Simulation summary

trigonal BiCuTe2 (No. 156), temperature: 600, bands: hse06, doping: 19 | r²SCAN's bands fitted to HSE06's (with spin-orbit coupling) | signed HSE06+SOC energy gap of the underlying bands (negative = overlap) 0.03 eV
CsCd4P3 (P4/mmm), temperature: 900, bands: hse06, doping: 19 | r²SCAN's bands fitted to HSE06's (with spin-orbit coupling) | signed HSE06+SOC energy gap of the underlying bands (negative = overlap) 1.20 eV
rhombohedral PbSb2Te4 (No. 166), temperature: 900, bands: hse06, doping: 20 | r²SCAN's bands fitted to HSE06's (with spin-orbit coupling) | signed HSE06+SOC energy gap of the underlying bands (negative = overlap) 0.06 eV
rhombohedral Ca2AsI (No. 166), temperature: 600, bands: hse06, doping: 19 | r²SCAN's bands fitted to HSE06's (with spin-orbit coupling) | signed HSE06+SOC energy gap of the underlying bands (negative = overlap) 2.15 eV
triclinic BiZn2VO6 (No. 2), temperature: 900, bands: hse06, doping: 19 | r²SCAN's bands fitted to HSE06's (with spin-orbit coupling) | signed HSE06+SOC energy gap of the underlying bands (negative = overlap) 3.98 eV